According to GLLB-SC, Hf3 O8 Zr1 (space group P4̄m2, No. 115) (-3% biaxial strain in the (001) plane, other dimensions held) has a hole mass (harmonic mean over directions) of 1.073 m_e. At the DFT-PBEsol level, Ag1 Al1 Mo2 O8 (space group P3̄m1, No. 164) (on the lattice of ScAgMo2O8) (remark: doubtful) shows a hole mass (harmonic mean over directions) of 6.556 m_e. According to DFT-PBEsol, I1 Pb1 Sb1 Se2 (space group C2/m, No. 12) (at 3 GPa) has a hole mass (harmonic mean over directions) of 0.429 m_e. At the DFT-r2SCAN level, K2GeBr6 (space group I4/m) (remark: doubtful) shows a hole mass (harmonic mean over directions) of 1.403 m_e. At the DFT-r2SCAN level, Pb5ZnSe6 (space group C2/m) (+2% uniaxial strain along [001]) (remark: doubtful) shows a hole mass (harmonic mean over directions) of 0.324 m_e. At the N12 level, K2 Mn1 O8 Sr1 V2 (space group P3̄m1, No. 164) (remark: doubtful) shows a hole mass (harmonic mean over directions) of 8.467 m_e. At the DFT-r2SCAN level, Li3VO4 (space group I-42m) (remark: doubtful) shows a hole mass (harmonic mean over directions) of 5.840 m_e. According to DFT-PBEsol, Ge1 Mg1 O3 (space group P4mm, No. 99) (on the lattice of MgTiO3) has a hole mass (harmonic mean over directions) of 1.559 m_e.